1. a-SiO2 (4.1 F/nm²), etch step (*O)2SiF2 + CH3F(g) → (*O)SiF3 + *OCH3 (CH3F breaking the Si-O back bond), at the Si that starts bonded to F at 1.56, F at 1.58, O at 1.60 and O at 1.61 Å, whose 1.61 Å bond breaks, 1.45 nm² cell: r2SCAN+rVV10 (remark: one edge is a state of the slab's back; one patch of a glass that a learned potential made; one site of one small amorphous model; the surface is metastable, as it has a lower form) calculated band gap of the thin slab before the reaction step, including surface states 6.49 eV, calculated thin-slab band gap including surface states at the transition state 3.55 eV, calculated band gap of the thin slab with adsorbed products, including surface states 5.92 eV
2. free-standing (001) slab of nonpolar orthorhombic (Pbcn) HfO2 with 6 cation layers, indexed on a 4.9 × 5.7 × 5.2 Å cell, with 1 H2O taken up on each face per 28 Å² cell: LDA on r2SCAN+rVV10 geometries (remark: not checked against measurements; sensitive to the arrangement of H) size of the vacuum-level shift from one face to the other 0.01 eV
3. Cl:Si(001)-2×1, reaction GeCl2(g) + Cl* → GeCl3* (insertion in a surface bond) at a surface Si atom, 2.36 nm² cell: r2SCAN+rVV10 (remark: not checked against measurements) pre-reaction adsorption energy (negative = energetically favorable) -0.35 eV, E_rxn of the product vs. separated reactants -0.38 eV
4. conversion of adsorbed Al(C2H5)3 and adsorbed ScI3 into adsorbed Al(C2H5)3I and adsorbed ScI2 on Al/Sc-terminated Al3Sc(111): harmonic transition-state theory on rev-vdW-DF2 (remark: this method missed its lab check on barriers) 200 °C forward rate constant per site at unit coverages, log10(k/s⁻¹) -1.3, 300 °C forward rate constant per site at unit coverages, log10(k/s⁻¹) 1.2, 400 °C forward rate constant per site at unit coverages, log10(k/s⁻¹) 3.0, log₁₀(k_−1/s⁻¹), reverse step, per site with θ = 1 for each reacting adsorbate, T = 300 °C 10.0
5. breaking of the Ge-Si bond in a cluster model of SiGe, Ge(OH)2F-SiH3, on reaction with OH⁻ in the aqueous phase, 3 further explicit waters, etchant at 1 mol/L, associative path: r2SCAN-D4/SMD//B3LYP-D4 (remark: this method missed its lab check; the change with temperature is unreliable; ωB97M-V's barriers for Ge and SiGe are far above those from measured etch rates) decadic logarithm of the Eyring–Polanyi rate per bond in s⁻¹ at 80 °C with etchant at 1 mol dm⁻³ -4.2
6. BAs [F-43m, No. 216], 30-degree Shockley partial, Burgers vector 1/6⟨112⟩, line along ⟨110⟩, glide plane (111), core structure: shuffle set, without the glide set's core column, dipole array with cores 16 Å apart: dielectric-dependent r2SCAN hybrid on r2SCAN geometries (remark: the same calculation in r2SCAN missed its lab check; the structures' cores lie at unlike spacings) mean dislocation core energy difference from the lowest r2SCAN structure, averaged over As and B cores 0.660 eV/Å
7. monolayer WSe2 capped with amorphous HfO2, Hf atom (bonded to 6 O at 1.98 to 2.32 Å; 4.9 Å into the amorphous HfO2 from the interface) in a stack: r2SCAN ΔSCF on HSE06+D3(BJ) geometries (remark: atoms' shifts narrowly missed their lab check; one small model of the interface; the frozen core made Hf's shifts 21% too large in test molecules) E_B − ⟨E_B⟩ for Hf 4f (average taken inside the amorphous HfO2) -0.33 eV
8. FeCl⁻ formation by electron attachment to gas-phase FeCl2 with loss of a neutral chlorine atom: ωB97M-V//ωB97X-D3(BJ) (remark: not checked against measurements) thermochemical threshold at 0 K 3.05 eV
9. Al,Gd-codoped polar orthorhombic (Pca2_1) HfO2 with Al on 3.12% and Gd on 3.12% of the cation sites and compensating vacancies on 1.56% of the O sites, stress-free, one quasi-random Hf30AlGdO63 cell: DFT (PBEsol) (remark: not checked against measurements) polycrystalline bulk modulus in the Hill approximation 204 GPa, G_H 101 GPa
10. intermediate in the aqueous cleavage of the Ga-P bond of Ga(OH)2(H2O)-PH2 (a cluster model of GaP) by water (helped by NH3), 3 further explicit waters, etchant at 1 mol/L, hydrolysis; at this point: with the bond whole and no new group other than water on the metal: ωB97M-V/SMD//B3LYP-D4 Ga–P(leaving group) Wiberg bond index 0.38, intrinsic atomic orbital partial charge on the central gallium atom 1.22 e, leaving P atom charge (IAO) 0.21 e
11. Si-N bond scission by aqueous HF in Si(NHSiH3)2(OH)-NHSiH3 (a model cluster for Si3N4), 3 further explicit waters, etchant at 1 mol/L, an alternative to the lowest path found, associative path: ωB97M-V/SMD//B3LYP-D4 (remark: this method missed its lab check; ωB97M-V's Si-N barriers are far below those from measured etch rates) Gibbs free energy barrier at 25 °C (largest rise from the reactants or any preceding minimum) 54.1 kJ/mol
12. one Pb atom on free-standing graphene with a divacancy rebuilt as three pentagons and three heptagons: RPBE on r2SCAN+rVV10 geometries (remark: not checked against measurements) through-sheet diffusion barrier from where the atom lands 8.74 eV
13. Ru [P63/mmc, No. 194], cleavage fracture on a (0001) plane decorated with Be_Ru substitutional defects, 3.95 Be per nm² or 1 per 4 primitive cells of the plane, neutral cell, cut between atomic planes 2.13 Å apart, with Be on the relaxed surface after cleaving: DFT (r2SCAN) net Bader charge of beryllium 1.30 e, shortest Be-Ru interatomic distance 2.486 angstrom, height h_Be above the highest host surface atom -0.11 angstrom
14. amorphous InGaZnO4 with a low mass density of 5.24 g cm⁻³, O atom (bonded to 1 In, 1 Ga and 2 Zn; 2.24 Å from the defect) at an O vacancy (charge 0; the missing O was bonded to 2 Ga and 1 Zn; nearest metals Ga at 1.7 Å, Ga at 1.8 Å, Zn at 1.9 Å, Zn at 2.9 Å and Zn at 3.6 Å): LAK on r2SCAN geometries (remark: such values missed their lab check; a learned potential made the glass) C_Q(¹⁷O) -2.98 MHz
15. B2H6 bound to hydroxylated α-Al2O3(0001), areal density of bridging OH 15.3/nm², coverage 0.73 per nm², intact: HSE06-D3//r2SCAN+rVV10 (remark: not checked against measurements) adsorption energy, negative when adsorption is favourable -0.44 eV
16. AlAs, B substituting for Al (BAl), neutral: DFT (r2SCAN) distance of the boron atom from its nominal lattice position 0.00 angstrom